Within HSE06 ΔSCF on r2SCAN+rVV10 geometries, a surface O atom (bonded to Si, and to Al of the adsorbate; level with the adsorbate-free surface's top heavy atom) beside reacted Al(NMe2)3 (turned into C6H19AlN3 (with H from the slab, on O)) on low-cristobalite SiO₂ (101) facet terminated by single silanols at 4.9/nm² (adsorbate coverage of 0.61 per nm²) (remark: its lab check passed, but had no case like this; other products may be lower) is found to have a BE(O 1s) relative to E_vac of the surface prior to adsorption (single-line experimental calibration) of 536.69 eV and an O 1s core-level shift with respect to the substrate line of -1.26 eV.